DFT results

Task: estimate the DFT (PBEsol) result for L12 SnPt3 (Pm-3m) (DFT-r2SCAN optimised crystal structure) (remark: the lattice has imaginary phonons at 295 K in one or more functionals).
Answer: ρ₀ × λ, isotropic constant electron mean free path 31.6 ×10⁻¹⁶ Ω m²

Q: What does DFT (r2SCAN) give for Pd2CaGe2 (I4/mmm) (DFT-r2SCAN optimised crystal structure)?
A: The product of bulk resistivity and electron mean free path for current along a, with constant mean free path is 11.0 ×10⁻¹⁶ Ω m², the ρλ along the c axis at constant λ is 11.6 ×10⁻¹⁶ Ω m² and the ρλ product (constant mean free path, from the direction-averaged conductivity) is 11.2 ×10⁻¹⁶ Ω m².

Task: estimate the hybrid DFT (HSE06) result for GaTi2N MAX phase (DFT-r2SCAN optimised crystal structure).
Answer: product of bulk resistivity and electron mean free path for current along a, with constant mean free path 16.5 ×10⁻¹⁶ Ω m², ρλ along the c axis at constant λ 14.2 ×10⁻¹⁶ Ω m² and ρλ product (constant mean free path, from the direction-averaged conductivity) 15.7 ×10⁻¹⁶ Ω m²

Q: What does DFT (r2SCAN) give for InPdLu (P-62m) (remark: not checked against measurements; the phonons aren't converged)?
A: The product of bulk resistivity and electron mean free path for current along a, with constant mean free path is 22.7 ×10⁻¹⁶ Ω m², the ρλ along the c axis at constant λ is 9.12 ×10⁻¹⁶ Ω m² and the orientation-averaged ρ₀λ figure of merit in the constant-mean-free-path approximation is 15.2 ×10⁻¹⁶ Ω m².

Q: What does DFT (PBEsol) give for B11 AuTi (DFT-r2SCAN optimised crystal structure)?
A: The product of bulk resistivity and electron mean free path for current along a, with constant mean free path is 11.4 ×10⁻¹⁶ Ω m², the ρλ along the c axis at constant λ is 26.4 ×10⁻¹⁶ Ω m² and the ρλ product (constant mean free path, from the direction-averaged conductivity) is 14.0 ×10⁻¹⁶ Ω m².

Task: estimate the hybrid DFT (HSE06) result for HfGe2 (Cmcm) (r2SCAN structure, axes c < a < b).
Answer: product of bulk resistivity and electron mean free path for current along a, with constant mean free path 19.1 ×10⁻¹⁶ Ω m², b-axis ρ₀λ figure of merit in the constant-mean-free-path approximation 47.0 ×10⁻¹⁶ Ω m², ρλ along the c axis at constant λ 16.6 ×10⁻¹⁶ Ω m² and ρλ product (constant mean free path, from the direction-averaged conductivity) 22.4 ×10⁻¹⁶ Ω m²

Task: estimate the DFT (PBEsol) result for face-centered cubic elemental lead (DFT-r2SCAN optimised crystal structure).
Answer: ρ₀ × λ, isotropic constant electron mean free path 8.22 ×10⁻¹⁶ Ω m²

Q: What does hybrid DFT (HSE06) give for RhSn4 (I41/acd) (r2SCAN structure)?
A: The product of bulk resistivity and electron mean free path for current along a, with constant mean free path is 20.8 ×10⁻¹⁶ Ω m², the ρλ along the c axis at constant λ is 28.0 ×10⁻¹⁶ Ω m² and the ρλ product (constant mean free path, from the direction-averaged conductivity) is 22.7 ×10⁻¹⁶ Ω m².